| formula | symmetry | case | method | remark | result |
|---|---|---|---|---|---|
| HfSiCSn | Pmm2, #25 | keeping the PbSiCSn lattice | vdW-DF-cx | - | calculated energy gap 0.00 eV |
| MgSiCSe | R3m, #160 | - | PBEsol+D3(BJ) | doubtful: the gap is so narrow that the bands may be inverted | electron effective mass 0.12 m_e |
| Ge5Si3 | P3m1 | -3.6% uniaxial strain along [0001] | GFN1-xTB (tight binding) | without LO-TO splitting | maximum zone-center phonon frequency (no LO-TO splitting) 434 cm^-1 |
| ordered PtRuGe0.5Si1.5 | Pm, #6 | (001)-plane biaxial strain: +3% | GGA-PBE | doubtful | density of states N(E) averaged over approximately EF ± 0.2 eV 0.207 states/eV per atom |